{"compound": "polar o-phase (Pca21) Hf0.5Zr0.5O2 containing uncompensated O vacancies at a site concentration of 1.56%", "system": "epitaxially strained to the (111) plane of the polar phase at +2% biaxial strain, in its own lowest-energy orientation, single Hf16Zr16O63 SQS", "method": "r2SCAN", "remark": "not checked against measurements", "shortest axis of the pseudocubic unit cell [angstrom]": 5.094, "intermediate pseudocubic lattice parameter [angstrom]": 5.104, "largest of the three pseudocubic cell lengths [angstrom]": 5.314}
{"compound": "the reaction MoCp(CO)2(NO)(g) + 4 O2(g) → Mo(s) + 4 CO2(g) + 3 CO(g) + 5/2 H2(g) + 1/2 N2(g)", "method": "RPBE//rev-vdW-DF2", "remark": "this method missed its lab check, putting depositions too far uphill", "ΔEel for the reaction [eV]": -14.34, "free energy of reaction, ΔGr, at 200 °C and a partial pressure of 1 bar for each gas [eV]": -17.97, "free energy of reaction, ΔGr, at 300 °C and a partial pressure of 1 bar for each gas [eV]": -18.62, "free energy of reaction, ΔGr, at 400 °C and a partial pressure of 1 bar for each gas [eV]": -19.27}
{"compound": "decomposition of HCHO* to CH2* + O* over Rh(111) in the presence of coadsorbed cyclopentadienyl (Cp) at 1.9 nm⁻²", "system": "cell cross-section 1.57 nm^2", "method": "optB88-vdW//rev-vdW-DF2", "remark": "not checked against measurements", "ΔEr (each adsorbed species calculated separately) [eV]": -0.16}
{"compound": "a free-standing (010) film of 6 cation layers cut from polar orthorhombic (Pca21) HfO2", "system": "polar axis c, 2×1 cell, bare, doped with 1 La for Hf and 1 interstitial H per 53 Å² cell, dopants in the outermost cation layer at the face with the higher vacuum level before doping", "method": "r2SCAN+rVV10", "remark": "not checked against measurements", "effective coordination number averaged over La sites": 4.7, "mean distance from La to its bonded neighbours [angstrom]": 2.371, "average Bader charge on the lanthanum atoms [e]": 2.18, "nearest La–H separation [angstrom]": 3.25, "mean bond-vector change far from the dopant atoms [angstrom]": 0.01}
{"compound": "a-InGaO (In:Ga = 3:1)", "system": "O atom (neighbours Ga at 1.94 Å (which has 5 O), In at 2.05 Å (6 O), In at 2.09 Å (6 O)), pristine, quenched model 7, 1 eV broadening, energies calibrated against the measured ZnO peak", "method": "r2SCAN with half a core hole", "remark": "not checked against measurements; a learned potential made the glass", "O K-edge σ_abs at peak 1 of 3 [Mb]": 0.98, "cross section at the 2nd of 3 maxima in the O K-edge NEXAFS [Mb]": 0.69, "O K-edge XANES intensity at the top of peak 3 of 3 (as a cross section) [Mb]": 1.33}
{"compound": "amorphous Y2Si2O7", "system": "one Kr atom, at one cell's lowest site, centred 2.44 Å from the nearest atom of the undisturbed glass, closest contact Kr to O 2.82 Å", "method": "PBE0-D3(BJ) on r2SCAN+rVV10 geometries", "remark": "not checked against measurements; a learned potential made the glass; bonds of the glass change", "ΔE_sol (free gas → dissolved state, negative if exothermic) [eV]": 0.88}
{"compound": "GaSb", "system": "interstitial H atom complexed with Si at the Sb position, charge 0, C3v symmetry, local vibrational mode: the highest of 4, mainly a stretch of Si-H", "method": "r2SCAN", "fractional contribution of the defect's hydrogen atom to the kinetic energy of the mode": 0.98, "angular deviation from ⟨111⟩ of the motion of the hydrogen atom in the defect [degrees]": 0}
{"compound": "Ti at the Σ5 (310)[001] symmetric tilt grain boundary in bcc W", "system": "substituting for W, 1.26 solute atoms per nm²", "method": "PBEsol + Landauer transport", "remark": "the same calculation in r2SCAN missed its lab check on pure metals' clean boundaries; the solute hardly binds there; the solute's site lies off the boundary plane; may not be converged", "additional specific resistance due to the solute [fΩ m²]": 0.060, "RA [fΩ m²]": 1.09, "mean electron reflectance [%]": 51.0, "conductance per area from the Landauer formula [×10¹⁵ S/m²]": 0.4668}
{"compound": "beta-Si3N4", "space_group": "P63/m", "system": "Si on N's site next to Si on N's site, charge +1, spin 1/2, on the N site with 3 Si at a mean 1.73 Å and the N site with 3 Si at a mean 1.73 Å, about C3 symmetry, nucleus: N with 3 Si at 1.71 to 1.72 Å, 3.14 Å from the atom with the most spin, mean of 3 alike", "method": "HSE06", "remark": "this charge is never the stable one", "isotropic hyperfine parameter A_iso of ¹⁴N [MHz]": -0.88, "¹⁴N dipolar HFCC A_dip (A∥ = A_iso + 2A_dip) [MHz]": 0.22, "quadrupolar coupling constant CQ for nitrogen-14 [MHz]": -1.87, "η": 0.28, "atomic spin population (Voronoi partitioning) [electrons]": 0.000}
{"compound": "rutile SnO2", "system": "N at the O position complexed with N at the O position, charge 0, spin 1, about C2h symmetry, nucleus: Sn with 5 O at 2.04 to 2.08 Å and 1 N at 2.11 Å, 2.11 Å from the atom with the most spin, mean of 4 alike", "method": "r2SCAN on HSE06 geometries", "remark": "the isotropic part lacks core polarization", "isotropic ¹¹⁹Sn hyperfine coupling constant A_iso [MHz]": 187, "anisotropic ¹¹⁹Sn hyperfine coupling constant b (A∥ = a + 2b) [MHz]": 5.32}
{"compound": "a-InZnO (In:Zn = 1:1)", "system": "14 O atoms (those within 4 Å of the defect) at an O vacancy holding one H (charge +1; as H on metal; the missing O was bonded to 1 In and 3 Zn; nearest metals Zn at 2.0 Å, In at 2.2 Å, Zn at 2.3 Å, In at 3.0 Å and Zn at 3.1 Å)", "method": "r2SCAN", "remark": "not checked against measurements; a learned potential made the glass; includes a lasting rearrangement of the glass; without the cell's charged background, about 0.2 eV higher per unit of positive charge", "site-averaged initial-state O 1s CLBE shift relative to the same sites without the defect [eV]": 0.12}
{"compound": "Si-N bond breaking in silicon nitride (modeled by the cluster Si(NH2)F2-N(SiH3)2) by an aqueous etchant of HF plus H3PO4", "system": "1 M pre-complexed etchant, +3 explicit H2O, associative route", "method": "LC-ωPBE-D3(BJ)/SMD//B3LYP-D4", "remark": "this method missed its lab check; the change with temperature is unreliable; another of the molecules may react from a side branch more easily; rough, as its top isn't a saddle; ωB97M-V's Si-N barriers are far below those from measured etch rates", "log10 of the reaction rate per bond in 1/s from the Eyring equation at 80 °C with the preassociated etchant complex at 1 M": 8.0, "log10 of the reaction rate per bond in 1/s from the Eyring equation at 160 °C with the preassociated etchant complex at 1 M": 7.1}
{"compound": "TeO2 in the amorphous state", "system": "reaction Te-O + HF → Te-F + H-O of one molecule with one Te-O bond, averaged over 3 representative bonds", "method": "PBE0-D3(BJ) on r2SCAN+rVV10 geometries", "remark": "the same calculation in r2SCAN+rVV10 missed its lab check on reaction energies; a learned potential made the glass; many such bonds gave no path; at some sites the attacked bond doesn't fully break", "net reaction energy E_rxn (reference: molecule in vacuum and empty glass matrix, negative values favorable) [eV]": 0.05}
{"compound": "amorphous mixed oxide of indium, gallium and zinc in the atomic proportions 4:1:1", "system": "In atom (bonded to 6 O at 2.07 to 2.32 Å), defect-free, melt-quenched sample 7", "method": "r2SCAN with semicore states", "remark": "such values missed their lab check, which had only other elements; a learned potential made the glass", "quadrupole coupling constant C_Q of ¹¹⁵In [MHz]": 148}
{"compound": "hydroxylated monoclinic ZrO2(-111) surface (4.5 bridging OH/nm²)", "system": "surface O atom (bonded to H and Zr, and to C of the adsorbate; 0.8 Å above the adsorbate-free surface's top heavy atom) beside intact adsorbed butanal, areal coverage of 0.75 per square nanometer", "method": "r2SCAN ΔSCF on r2SCAN+rVV10 geometries", "remark": "its lab check passed, but had no case like this; a bond of the surface opens", "O 1s binding energy (referenced to the vacuum level of the adsorbate-free surface, calibrated to one measured line) [eV]": 537.62, "XPS chemical shift of O 1s from the substrate component [eV]": 2.96, "O 1s initial-state shift vs. the substrate line [eV]": 1.70, "O 1s final-state shift vs. the substrate line [eV]": 1.26}
{"compound": "bilayer of a-Al2O3 on top of a-InGaZnO4", "system": "Sn on Ga's site with added F (charge 0; 2.8 Å into the amorphous InGaZnO4 from the interface; nearest its centre are O at 1.5 Å, Ga at 1.7 Å and O at 1.8 Å) in a stack", "method": "PBEsol on HSE06 geometries", "remark": "atoms' shifts narrowly missed their lab check; one small model of the interface; includes a wider rearrangement of the stack", "change in initial-state O 1s binding energy caused by the defect at one atom 3.0 Å from its centre [eV]": 0.12, "defect-induced ΔEB(O 1s) (initial state, one atom 3.3 Å from the defect center, lower of 2 distinct values there) [eV]": 0.01, "initial-state O 1s core-level shift (CLS) in binding energy due to the defect for a single atom at 3.3 Å from its centre (higher in value of 2 inequivalent sites there) [eV]": 0.38, "change in initial-state O 1s binding energy caused by the defect at one atom 3.5 Å from its centre [eV]": -0.45, "change in initial-state Ga 2p binding energy caused by the defect at one atom 3.9 Å from its centre [eV]": -0.15, "change in initial-state O 1s binding energy caused by the defect at one atom 3.9 Å from its centre [eV]": 0.05}
{"compound": "Al2O3/Ge(001) stack", "system": "Ge atom (bonded to 1 N at 1.92 Å and 3 Ge at 2.43 to 2.54 Å; bonded to the added N; 1.9 Å into the Ge from the interface) at a Ge dangling bond (backed by three Ge) with N in place of the Ge (charge 0; 1.1 Å into the Ge from the interface) in a stack", "method": "HSE06 ΔSCF", "remark": "atoms' shifts narrowly missed their lab check; one small model of the interface", "defect-induced shift in the Ge 2p binding energy of the same atom [eV]": 0.55}
{"compound": "GaN(10-10) surface with one terminal Ga-F bond per top-layer Ga and one terminal N-H bond per top-layer N", "system": "etch step *Ga + *NH + HF(g) + NH3(g) → *Ga-F + *NH-H + NH3(g) (HF splitting its H-F bond over Ga and NH, with NH3 as the proton's relay), supercell cross-section 0.99 nm²", "method": "r2SCAN+rVV10", "E_HOMO (slab, before reaction, vs. vacuum) [eV]": -8.09, "lowest unoccupied level of the slab relative to the vacuum level before reaction [eV]": -5.19}
{"compound": "Si3H8(ads) → SiH3SiHSiH3(ads) + H(ads) on Mo3Si(110) (Si termination, Si precoverage 8.9 nm⁻²)", "system": "cell cross-section 1.35 nm^2", "method": "harmonic transition-state theory on r2SCAN+rVV10//rev-vdW-DF2", "remark": "the same calculation in rev-vdW-DF2 missed its lab check on clean surfaces' barriers; the barrier may be too low, as DFT didn't follow the whole path", "log10 k_fwd (s⁻¹) at 200 °C": 9.7, "log10 k_fwd (s⁻¹) at 300 °C": 10.1, "log10 k_fwd (s⁻¹) at 400 °C": 10.3, "log10 of the site-normalized backward rate constant in s⁻¹ at unit coverages, 300 °C": -0.5, "log10 of the reactive sticking probability at 300 °C": -1.8}
{"compound": "gaseous ZnEt2(NH3)", "system": "name: amminediethylzinc", "method": "binary-encounter-Bethe (BEB) theory on G0W0 levels//ωB97X-D3(BJ)", "remark": "not checked against measurements", "E(σ_max) for electron-impact ionization [eV]": 76}
{"compound": "second transition state in the aqueous cleavage of the Si-N bond of SiF3-NHSiH3 (a cluster model of silicon nitride) by water", "system": "1 further explicit water, in pure water, associative path; at this point: 2 H transfers", "method": "ωB97M-V/SMD//B3LYP-D4", "Si(central)–N(leaving) Wiberg index": 0.72, "partial charge on the central Si from IAO population analysis [e]": 1.97, "leaving N atom charge (IAO) [e]": -1.19}
{"compound": "amorphous NbN with one added Al atom", "system": "largest-void insertion with ionic relaxation, mean of the per-site values", "method": "PBEsol on r2SCAN geometries", "remark": "the same calculation in r2SCAN missed its lab check; a learned potential made the glass; an estimate, as the glass settled further at some sites; the glass settled further at some sites; single hops understate the barrier to diffusion", "saddle-point solution energy of the lowest-barrier hop vs. bulk Al [eV]": 1.33}
{"compound": "oxygen vacancy (V_O) in the vicinity of the SiO2/GaN(1-100) interface", "system": "interface 1, depth 5.4 Å into a-SiO2, 2 silicon neighbors", "method": "r2SCAN", "remark": "one site in one model; shallow levels aren't counted", "stable charge state q at EF = EV (GaN) [e]": 2, "equilibrium charge state with EF at the conduction band edge of GaN [e]": 0.00}
{"compound": "a rearranged form of hydroxylated tetragonal SrTiO3(001), SrO-ended, with OH that bridge two Sr and lattice OH, after replacing 6.6 OH per nm² by Cl", "system": "1.21 nm² cell", "method": "r2SCAN+rVV10", "remark": "a rebuilt layer, which a real surface needn't reach; from a provisional projection", "bond-averaged Cl-Sr ICOHP for added Cl atoms with Sr coordination number 2 [eV]": -1.26, "ICOBI_avg (Cl–Sr) for added Cl with 2 Cl–Sr bonds": 0.19}
{"compound": "Ru diffusion along the coincidence interface of Rh(111) with O-terminated α-quartz SiO2(0001)", "system": "13:4 coincidence cell, rotation angle 13.9°, SiO2 strained by -1.5% and -1.5%", "method": "PBEsol", "remark": "the same calculation in r2SCAN missed its lab check; an idealized interface", "energy barrier for migration along [-101] of the pair formed by Ru on a Rh site and a Rh vacancy [eV]": 3.05, "energy barrier for migration along [1-21] of the pair formed by Ru on a Rh site and a Rh vacancy [eV]": 3.05, "diffusion barrier of the Ru interstitial or interstitialcy along [-101] [eV]": 1.98, "diffusion barrier of the Ru interstitial or interstitialcy along [1-21] [eV]": 1.98}
{"compound": "rhombohedral perovskite LaAlO3", "system": "interstitial H atom, spin state with total moment 1 μB for defect charge 0 and 0 μB for defect charge -1", "method": "DD-r2SCAN", "remark": "one charge is never the lowest (negative U); one vibration describes it poorly; such barriers missed their lab check, and real ones can be far lower", "Marcus activation energy for electron capture by the defect in charge state 0 [eV]": 0.08}
{"compound": "hydroxylated bixbyite In2O3(111), OH_br density = 3.4 nm⁻² (br = bridging)", "system": "reaction OH* + AcOH → OAc* + H2O (surface group's replacement), periodic surface cell, 1.78 nm²", "method": "rev-vdW-DF2//r2SCAN+rVV10", "remark": "not checked against measurements; a more strongly bound state lies off this path", "adsorption energy of the reactant before it reacts (negative values mean binding) [eV]": -0.67}
{"compound": "Ir(111), with a quarter layer of O in fcc hollows (2×2)", "system": "C atom (bonded to O and Co; one of 2 alike) of intact adsorbed Co(CO)3(NO), coverage 0.98 per nm²", "method": "r2SCAN ΔSCF on r2SCAN+rVV10 geometries", "remark": "not checked against measurements; partly dissociated, with a bond stretched by over 18%; at best metastable, as a reacted form is lower", "C 1s BE shift (adsorbate-free surface WF added, ref. C bound to O and Co in Co(CO)3(NO) gas) [eV]": -2.10, "initial-state part of the C 1s shift (relative to C bonded to O and Co in gaseous Co(CO)3(NO), after adding the adsorbate-free surface's work function) [eV]": 0.63, "final-state (screening) part of the C 1s shift (relative to C bonded to O and Co in gaseous Co(CO)3(NO), after adding the adsorbate-free surface's work function) [eV]": -2.73}
{"compound": "amorphous Na2Si2O5", "system": "reaction Si-O + HF → Si-F + H-O of one molecule with one Si-O bond, at one 1.57 Å bond picked for a low transition state, with the attacked Si bonded to 4 O, and the leaving O to 1 Si and 3 Na at angles of 94°, 99° and 127° to the bond, in the product", "method": "r2SCAN+rVV10", "remark": "a learned potential made the glass; other bonds change too; the attacked bond doesn't fully break", "Bader charge on the attacked Si atom [e]": 3.26, "Bader charge of the leaving oxygen [e]": -1.50, "q_Bader(F of the molecule) [e]": -0.89, "transferred-H Bader charge [e]": 0.65}
{"compound": "Si-H bond of Si(SiH3)2(OH)-H, a model cluster for silicon, oxidized by aqueous peroxyacetic acid in the presence of HF", "system": "stepwise oxidation mechanism, with 3 additional explicit waters, etchant as a preformed complex at 1 M", "method": "ωB97M-V/C-PCM//B3LYP-D4", "remark": "this method missed its lab check; the change with temperature is unreliable", "log10 of the reaction rate per bond in 1/s from the Eyring equation at 80 °C with the preassociated etchant complex at 1 M": -4.6}
{"compound": "Si3H8* → SiH3SiH2SiH2* + H* on the Ni-terminated (100) surface of δ-Ni2Si (b < a < c setting) with 2.9 PF3/nm² preadsorbed", "system": "cell cross-section 1.05 nm^2", "method": "rev-vdW-DF2", "remark": "not checked against measurements; the layer rearranges into a higher form than its reference, and a lower one may exist; an adsorbate has partly split; it may split as it lands", "ΔEr (each adsorbed species calculated separately) [eV]": -0.31}
{"compound": "isolated Sb atom adsorbed on the basal plane of single-layer 1T-PtS2", "method": "transition-state theory on PBEsol", "remark": "the same calculation in r2SCAN+rVV10 missed its lab check on barriers; functionals disagree on its spin; the prefactor is assumed, and may be tenfold off", "site-to-site jump frequency per path along the easiest direction at 25 °C [s⁻¹]": 1.9e+11}